TaCuRb<sub>2</sub>Se<sub>4</sub> [Fddd] was studied in r2SCAN+rVV10, where its magnetization M equals 0.0 Bohr magnetons per atom.
Within r2SCAN+rVV10, BiAc<sub>3</sub>S<sub>3</sub> [R3c] is found to have a volume per atom of 29 Å^3/atom.
HfTiN2 [R-3m] (compare: mixture) was studied in BEEF-vdW against the same mixture relaxed again, where its BEEF-vdW energy relative to the mixture of competing phases equals 34 meV/atom.
HgTeO<sub>3</sub> [P-1] was studied in r²SCAN, where its magnetization M equals 0.0 Bohr magnetons per atom.
Within r²SCAN, the NbRuO<sub>4</sub>(1 0 0) surface [P2<sub>1</sub>/c] is found to have a specific surface energy of 1.3 J m-2.
Within r2SCAN+rVV10, MnTaN2 [Cmcm] is found to have a volume per atom of 10 Å^3/atom.
Ta<sub>2</sub>CaO<sub>6</sub> [Pnma] was studied in HSE06, where its calculated smallest direct gap equals 5.11 eV, its crystal density equals 7.38 g/cm^3 and its formation energy with respect to competing phases equals -25 meV/atom.
The (0001) surface of Zr2WRe3 [R-3m] was studied in r²SCAN, where its workfunction equals 3.0 eV.
Al<sub>4</sub>HfC<sub>4</sub> [P-3m1] was studied in r²SCAN, where its equilibrium crystal shape (ECS) elongation equals 1, its flatness of the crystal's equilibrium form equals 1.37, its dominant facet family's share of the equilibrium crystal shape (ECS) area equals 60 %, its Wulff-shape surface energy Σγ_hkl A<sub>hkl</sub>/ΣA_hkl equals 1.51 J m-2, its formation energy of a 5 nm nanoparticle equals -0.248 eV per atom and its degree of sphericity of the equilibrium crystal habit equals 0.83.
The (110) surface of RbAgF4 [I4/mcm] was studied in r2SCAN+rVV10 (remark: perhaps lowered by a distortion), where its specific surface energy equals 0.3 J m-2.
Within r²SCAN, Tl2Zr6N5 [P-3m1] is found to have a volume per atom of 15 Å^3/atom.
Within the study of doping limits (r2SCAN+rVV10, against HSE06's band edges), Mg6Sb2Te3 [Imm2] is found to have a Fermi-level limit for hole doping, measured upward from the top of the valence band of 0.44 eV, an n-type dopability limit below the conduction-band minimum (CBM) of 0.62 eV and a lower of the n-type and p-type doping limits of 0.44 eV.
Within r²SCAN, the Sn<sub>3</sub>PdCa<sub>24</sub>O<sub>32</sub>(1 2 2) surface [Amm2] (remark: may be polar) is found to have a specific surface energy of 1.2 J m-2.
Within r²SCAN, Sr2TiSiO6 [Fm-3m] is found to have a bulk modulus B<sub>0</sub> of 209 GPa.
Within r2SCAN+U, Cr2Ti2O7 [Pc] is found to have a formation energy from the elements of -2.9 eV per atom.
VAlLa<sub>2</sub>O<sub>6</sub> [C2/m] was studied in HSE06, where its site magnetic moment (max.) equals 1.49 Bohr magnetons, its magnetization equals 0.00 T and its energy of the lowest non-ferromagnetic order relative to the ferromagnetic state equals -2 meV per magnetic atom.
Within r²SCAN, Ga<sub>3</sub>Tl<sub>2</sub>Li<sub>3</sub>K<sub>4</sub>F<sub>18</sub> [P-3m1] is found to have a r2SCAN high-frequency relative permittivity of 2.38.
Within r²SCAN, Mo<sub>6</sub>MgCaS<sub>8</sub> [P1] is found to have a fixed-lattice temperature coefficient of the bandgap dE_g/dT around 300 K using r2SCAN phonons of -0.402 meV/K.
Within r²SCAN, Zr<sub>5</sub>Ge<sub>3</sub>Te [P2<sub>1</sub>/c] is found to have a bulk modulus B<sub>0</sub> of 119 GPa.
IrAsTe [P2<sub>1</sub>3] was studied in r²SCAN, where its r2SCAN high-frequency relative permittivity equals 16.89.
Within r2SCAN+rVV10, ordered OsAsTe<sub>0.5</sub>Se<sub>0.5</sub> [P2<sub>1</sub>] is found to have a rigidity modulus of 101 GPa and an E of 249 GPa.
Sr2LaAl3Sn2O12 [I41/acd] was studied in r2SCAN+rVV10, where its bulk modulus B<sub>0</sub> equals 151 GPa.
PbO<sub>2</sub> [Pa-3] was studied in HSE06, where its calculated smallest direct gap equals 2.24 eV.
The (110) surface of Sr2CoAlO6 [Fm-3m] was studied in r²SCAN, where its specific surface energy equals 1.1 J m-2.